DFT results

crystal & system & method & remark & 0 K thermochemical threshold energy [eV] \\
\hline
C₂H₅⁻ + F dissociation channel of electron attachment to an isolated C₂H₅F molecule & parent molecule: fluoroethane & r²SCAN-D4//ωB97X-D3(BJ) & not checked against measurements & 5.07 \\